Calculated properties

amorphous Si₀.₈₅La₀.₁₅OxNy (N/(N+O) = 0.6); r2SCAN (remark: a learned potential made the glass); static relative permittivity ε_r: 10.4
amorphous Si64H27N9 at 2.388 g/cm³; r2SCAN+rVV10 (remark: a learned potential made the glass); Young modulus: 107 GPa; mean coordination number (MCN): 3.90; avg. bond length: 2.207 Å; energy of formation from the elements: 0.0721 eV per atom; pressure: 6.0 GPa
amorphous As₁₇S₃₈.₄Sb₂₃Se₂₁.₆; r2SCAN+D3 (remark: a learned potential made the glass); theoretical E_g excluding tail states: 1.85 eV
amorphous Ti50Si22Nb15Ta13 oxide; r2SCAN (remark: a learned potential made the glass); static relative permittivity ε_r: 16.4